Computed values

We ran r2SCAN+rVV10 on ordered In0.5Al0.5Bi in #122 and found that its degree of elongation of the equilibrium particle shape is 1, its Wulff shape flatness is 1.01, its weighted surface energy of the Wulff shape is 0.516 J/m², its E_f of a 5 nm nanoparticle is 0.135 eV atom⁻¹ and its particle sphericity from the Wulff construction is 0.95.